Simulation summary

Nb3IBr7 (P3m1) | r2SCAN+rVV10 shifted to the HSE06 gap | refractive index extrapolated to infinite wavelength: 2.70 | high-frequency relative permittivity: 7.30 | n(589 nm): 2.48 | Δn(λ → ∞): 0.371 | optical anisotropy Δn (589 nm): 0.167 | direct absorption edge (α = 1 μm⁻¹): 1.22 eV
Sn2Pt3Pd3 (Pmmm, #47) | r2SCAN | rigidity modulus: 68.4 GPa | modulus of elasticity: 184 GPa | Poisson's ratio σ: 0.34 | density: 14.7 g/cm³ | bulk modulus (K): 193 GPa | universal anisotropy index A^U: 0.25